According to r2SCAN+rVV10, CdHRb₂Sb (P2₁/m, #11) has a field gradient Vzz (H) of 0.50 ×10²¹ V/m², a field gradient's asymmetry (H) of 0.05, a quadrupole coupling size (H) of 0.034 MHz and a highest NQR line (H) of 0.026 MHz.
At the r2SCAN meta-GGA level, GaGeNSc₄ (Cmcm, #63) shows a field gradient Vzz (Ga) of -2.39 ×10²¹ V/m², a field gradient's asymmetry (Ga) of 0.04, a quadrupole coupling size (Ga) of 9.89 MHz, a highest NQR line (Ga) of 4.94 MHz, a field gradient Vzz (Ge) of -4.30 ×10²¹ V/m² and a field gradient's asymmetry (Ge) of 0.03.
At the r2SCAN meta-GGA level, ErInPd (P6̄2m, #189) shows a field gradient Vzz (In) of -6.11 ×10²¹ V/m², a field gradient's asymmetry (In) of 0.58, a quadrupole coupling size (In) of 114 MHz and a highest NQR line (In) of 18.5 MHz.
At the r2SCAN meta-GGA level, F₆Li₂RhTl (C2/c, #15) shows a field gradient Vzz (Rh) of -2.26 ×10²¹ V/m² and a field gradient's asymmetry (Rh) of 0.08.